First-principles data

Q: What does B2GP-PLYP-D3(BJ)//ωB97X-D3(BJ) give for gaseous Ta(SH)5 (name: pentakis(sulfanyl)tantalum) (remark: not checked against measurements)?
A: The VIE is 9.33 eV, the adiabatic ionization energy (AIE) is 8.37 eV, the vertical electron affinity (VEA) is 2.01 eV, the adiabatic electron affinity is 2.44 eV and the first VDE of the corresponding monoanion is 2.74 eV.

Q: What does CCSD(T)//ωB97X-D3(BJ) give for gaseous Al(AsH3) (name: (arsine)aluminium) (remark: not checked against measurements)?
A: The VIE is 5.54 eV, the adiabatic ionization energy (AIE) is 5.42 eV, the vertical electron affinity (VEA) is 0.39 eV, the adiabatic electron affinity is 0.54 eV and the first VDE of the corresponding monoanion is 0.64 eV.

Task: estimate the r2SCAN-D4//ωB97X-D3(BJ) result for gaseous GeCl2I2 (name: dichlorodiiodogermane) (remark: this method's mean absolute error is over its lab check's limit).
Answer: VIE 9.44 eV

Q: What does CCSD(T)//ωB97X-D3(BJ) give for gaseous CuCl(PH3) (name: chloro(phosphine)copper) (remark: not checked against measurements)?
A: The VIE is 9.58 eV, the adiabatic ionization energy (AIE) is 9.59 eV, the adiabatic electron affinity is 0.07 eV and the first VDE of the corresponding monoanion is 0.62 eV.

Task: estimate the PBE0-D3(BJ)//ωB97X-D3(BJ) result for gaseous pyridine.
Answer: VIE 9.49 eV and adiabatic ionization energy (AIE) 8.94 eV

Q: What does B2GP-PLYP-D3(BJ)//ωB97X-D3(BJ) give for gaseous GeF4(PH3) (name: tetrafluoro(phosphine)germanium) (remark: not checked against measurements)?
A: The VIE is 11.59 eV, the first adiabatic ionization energy (cation fragmented but still loosely held together) is 9.51 eV, the adiabatic electron affinity (anion is a weakly bound complex of fragments) is 1.44 eV and the vertical detachment energy of the anion (weakly bound fragments) is 3.84 eV.

Q: What does ωB97M-V//ωB97X-D3(BJ) give for gaseous IrMe(CO) (name: carbonyl(methyl)iridium) (remark: not checked against measurements)?
A: The VIE is 7.89 eV, the adiabatic ionization energy (AIE) is 7.79 eV, the vertical electron affinity (VEA) is 0.75 eV and the first VDE of the corresponding monoanion is 2.60 eV.

Q: What does PBE0-D3(BJ)//ωB97X-D3(BJ) give for gaseous HfCl3(SMe) (name: trichloro(methanethiolato)hafnium) (remark: not checked against measurements)?
A: The VIE is 9.65 eV, the adiabatic ionization energy (AIE) is 9.12 eV, the vertical electron affinity (VEA) is 0.56 eV, the adiabatic electron affinity is 1.01 eV and the first VDE of the corresponding monoanion is 1.90 eV.

Q: What does PBE0-D3(BJ)//ωB97X-D3(BJ) give for gaseous SnCl2(NCMe) (name: (acetonitrile)dichlorotin) (remark: not checked against measurements)?
A: The VIE is 9.40 eV, the adiabatic ionization energy (AIE) is 8.38 eV, the vertical electron affinity (VEA) is 0.50 eV, the adiabatic electron affinity (anion is a weakly bound complex of fragments) is 1.54 eV and the vertical detachment energy of the anion (weakly bound fragments) is 2.23 eV.

Task: estimate the B2GP-PLYP-D3(BJ)//ωB97X-D3(BJ) result for gaseous MoSF (name: fluorosulfidomolybdenum) (remark: not checked against measurements; spin-contaminated).
Answer: VIE 8.83 eV and adiabatic ionization energy (AIE) 8.45 eV

Task: estimate the PBE0-D3(BJ)//ωB97X-D3(BJ) result for gaseous WCl(NH2) (name: amidochlorotungsten) (remark: not checked against measurements; a ground state's spin is unsure).
Answer: VIE 7.88 eV, adiabatic ionization energy (AIE) 7.28 eV, vertical electron affinity (VEA) 0.92 eV and adiabatic electron affinity 1.05 eV

Task: estimate the PBE0-D3(BJ)//ωB97X-D3(BJ) result for gaseous GaMe(NMe3) (name: methyl(trimethylamine)gallium) (remark: not checked against measurements).
Answer: VIE 6.73 eV and adiabatic ionization energy (AIE) 6.27 eV

Q: What does B2GP-PLYP-D3(BJ)//ωB97X-D3(BJ) give for gaseous IrCl2 (name: iridium dichloride) (remark: not checked against measurements)?
A: The VIE is 9.91 eV, the adiabatic ionization energy (AIE) is 9.89 eV, the vertical electron affinity (VEA) is 2.94 eV, the adiabatic electron affinity is 3.06 eV and the first VDE of the corresponding monoanion is 3.20 eV.

Task: estimate the ωB97M-V//ωB97X-D3(BJ) result for gaseous Ti(OMe) (name: methoxotitanium) (remark: not checked against measurements; a ground state's spin is unsure).
Answer: VIE 6.19 eV, adiabatic ionization energy (AIE) 6.04 eV, vertical electron affinity (VEA) 0.69 eV and adiabatic electron affinity 0.77 eV

Task: estimate the CCSD(T)//ωB97X-D3(BJ) result for gaseous GeOF2 (name: difluorooxogermanium).
Answer: VIE 12.09 eV

Task: estimate the r2SCAN-D4//ωB97X-D3(BJ) result for gaseous CoCl2(PMe3) (name: dichloro(trimethylphosphine)cobalt) (remark: not checked against measurements).
Answer: VIE 8.10 eV, adiabatic ionization energy (AIE) 7.61 eV, vertical electron affinity (VEA) 1.57 eV, adiabatic electron affinity 1.85 eV and first VDE of the corresponding monoanion 2.14 eV